| crystal | space group | system | method | remark | heat of formation [eV per atom] |
|---|---|---|---|---|---|
| ordered Cd₀.₂₅Zn₀.₅Hg₀.₂₅Se₀.₅Te₀.₅ | Cmm2 | - | SevenNet-0+D3(BJ) (machine-learned potential) | - | -0.40 |
| ordered In₀.₅GaAl₀.₅O₃ | R3 | - | PBEsol | - | -2.12 |
| NbSiC₂ | P3m1 | - | SevenNet-0 (machine-learned potential) | - | -0.07 |
| ZnSiN₂ | R3m | - | MACE-MPA-0+D3(BJ) (machine-learned potential) | - | -0.64 |
| LuLaO₃ | P-3m1 | - | SevenNet-0 (machine-learned potential) | - | -3.49 |
| WMoO5 | Amm2 | - | r2SCAN | doubtful: it includes the strain energy of another functional's geometry | -2.17 |
| Zn₂HgBeTe₄ | I-42m | - | PBE | - | -0.23 |
| WTaC₂ | R-3m | - | SCAN | doubtful: it includes the strain energy of another functional's geometry | -0.12 |
| SrHoMn2O6 | Pmn21 | - | PBE+U | - | -2.76 |
| GeSc₂Se₂Te₂ | - | two-dimensional structure | LDA | - | -1.05 |
| MnAgOF₃ | P2₁ | - | PBE+U | - | -1.93 |
| InAlAsBi | Pmm2 | - | PBE | - | -0.10 |